First-principles data

## TiCrP (P-62m), Cu substituting for Cr, 1 in 9
PET-OMat-S (machine-learned potential) results
energy of substitution: 0.91 eV

## 6H-perovskite LiBa3Ru2O9, Mo at the Ru position, 1-in-4 replacement
r2SCAN results
remark: not the ground state; doubtful
N(E) within ~0.4 eV of EF: 0.157 states/eV per atom
spin polarization near the Fermi level: 98.95 %

## orthorhombic W2Ta3 (Fmmm)
r2SCAN results
length of lattice vector a: 3.225 Å
b: 4.632 Å
c lattice constant: 22.84 Å

## orthorhombic Ti2ZrRuO8 (Immm)
r2SCAN results
remark: doubtful: it includes the strain energy of another functional's geometry
energy relative to the composition-weighted average of TiRuO4 and TiZrO4 in their Cmmm forms: 11.09 meV atom⁻¹